Calculations on gaseous Ta(SiMe3)F4 (name: tetrafluoro(trimethylsilyl)tantalum) with binary-encounter-Bethe (BEB) theory on G0W0 levels//ωB97X-D3(BJ) (remark: not checked against measurements) yield a maximum total electron-impact ionization cross section of 21.1 Å² and an electron energy at the peak of the ionisation cross section of 86 eV. With binary-encounter-Bethe (BEB) theory on G0W0 levels//ωB97X-D3(BJ), we obtain for gaseous AsBr3 (name: arsenic tribromide) (remark: this method missed its lab check) a maximum total electron-impact ionization cross section of 16.8 Å². Calculations on gaseous Zn(iPr) (name: isopropylzinc) with binary-encounter-Bethe (BEB) theory on Hartree-Fock orbitals with an ωB97M-V threshold (remark: this method missed its lab check) yield a maximum total electron-impact ionization cross section of 11.6 Å². Calculations on gaseous Cr(CO)5(PH3) (name: pentacarbonyl(phosphine)chromium) with binary-encounter-Bethe (BEB) theory on G0W0 levels//ωB97X-D3(BJ) (remark: not checked against measurements) yield a maximum total electron-impact ionization cross section of 24.1 Å² and an electron energy at the peak of the ionisation cross section of 88 eV. With binary-encounter-Bethe (BEB) theory on G0W0 levels//ωB97X-D3(BJ), we obtain for gaseous Si(OH)(OMe)3 (name: hydroxytrimethoxysilane) (remark: this method missed its lab check) a maximum total electron-impact ionization cross section of 18.7 Å². Calculations on gaseous In(OMe) (name: methoxoindium) with binary-encounter-Bethe (BEB) theory on G0W0 levels//ωB97X-D3(BJ) (remark: this method missed its lab check) yield a maximum total electron-impact ionization cross section of 9.77 Å². Calculations on gaseous SeF2 (name: selenium difluoride) with binary-encounter-Bethe (BEB) theory on G0W0 levels//ωB97X-D3(BJ) (remark: this method missed its lab check) yield a maximum total electron-impact ionization cross section of 5.95 Å². With binary-encounter-Bethe (BEB) theory on Hartree-Fock orbitals with an ωB97M-V threshold, we obtain for gaseous Sb(SiH3)3 (name: tris(silyl)antimony) (remark: this method missed its lab check) a maximum total electron-impact ionization cross section of 18.1 Å². Calculations on gaseous SiCl2(AsH3) (name: (arsine)dichlorosilicon) with binary-encounter-Bethe (BEB) theory on G0W0 levels//ωB97X-D3(BJ) (remark: this method missed its lab check) yield a maximum total electron-impact ionization cross section of 16.3 Å². With binary-encounter-Bethe (BEB) theory on Hartree-Fock orbitals with an ωB97M-V threshold, we obtain for gaseous Mg(OEt) (name: ethoxomagnesium) (remark: this method missed its lab check) a maximum total electron-impact ionization cross section of 10.2 Å². With binary-encounter-Bethe (BEB) theory on G0W0 levels//ωB97X-D3(BJ), we obtain for gaseous HfCp(OH) (name: (cyclopentadienyl)(hydroxo)hafnium) (remark: not checked against measurements; spin-contaminated) a maximum total electron-impact ionization cross section of 20.3 Å² and an electron energy at the peak of the ionisation cross section of 66 eV. With binary-encounter-Bethe (BEB) theory on Hartree-Fock orbitals with an ωB97M-V threshold, we obtain for gaseous SiMe(NHMe) (name: methyl(methylamido)silicon) (remark: this method missed its lab check) a maximum total electron-impact ionization cross section of 11.7 Å². Calculations on gaseous Mg(NEtMe)2 (name: bis(ethylmethylamido)magnesium) with binary-encounter-Bethe (BEB) theory on G0W0 levels//ωB97X-D3(BJ) (remark: this method missed its lab check) yield a maximum total electron-impact ionization cross section of 26.6 Å². Calculations on gaseous Ge(OEt)3 (name: triethoxogermanium) with binary-encounter-Bethe (BEB) theory on G0W0 levels//ωB97X-D3(BJ) (remark: this method missed its lab check) yield a maximum total electron-impact ionization cross section of 26.4 Å². Calculations on gaseous WCl5(NiPr2) (name: pentachloro(diisopropylamido)tungsten) with binary-encounter-Bethe (BEB) theory on G0W0 levels//ωB97X-D3(BJ) (remark: not checked against measurements) yield a maximum total electron-impact ionization cross section of 42.2 Å² and an electron energy at the peak of the ionisation cross section of 70 eV. Calculations on gaseous Ru(EtCp)Me(CO) (name: carbonyl(ethylcyclopentadienyl)(methyl)ruthenium) with binary-encounter-Bethe (BEB) theory on G0W0 levels//ωB97X-D3(BJ) (remark: not checked against measurements) yield a maximum total electron-impact ionization cross section of 31.3 Å² and an electron energy at the peak of the ionisation cross section of 74 eV. Calculations on gaseous α-terpinene (name: 1-isopropyl-4-methyl-1,3-cyclohexadiene) with binary-encounter-Bethe (BEB) theory on G0W0 levels//ωB97X-D3(BJ) (remark: this method missed its lab check) yield a maximum total electron-impact ionization cross section of 27.2 Å². With binary-encounter-Bethe (BEB) theory on Hartree-Fock orbitals with an ωB97M-V threshold, we obtain for gaseous SiF(OEt) (name: ethoxofluorosilicon) (remark: this method missed its lab check) a maximum total electron-impact ionization cross section of 10.1 Å². With binary-encounter-Bethe (BEB) theory on G0W0 levels//ωB97X-D3(BJ), we obtain for gaseous SiH2(NEt2)2 (name: bis(diethylamino)silane (BDEAS)) (remark: this method missed its lab check) a maximum total electron-impact ionization cross section of 32.8 Å². With binary-encounter-Bethe (BEB) theory on Hartree-Fock orbitals with an ωB97M-V threshold, we obtain for gaseous CHF2I (name: difluoroiodomethane) (remark: this method missed its lab check) a maximum total electron-impact ionization cross section of 8.55 Å². Calculations on gaseous Si(OH)(OtBu)2 (name: bis(tert-butoxo)(hydroxo)silicon) with binary-encounter-Bethe (BEB) theory on Hartree-Fock orbitals with an ωB97M-V threshold (remark: this method missed its lab check) yield a maximum total electron-impact ionization cross section of 27.6 Å².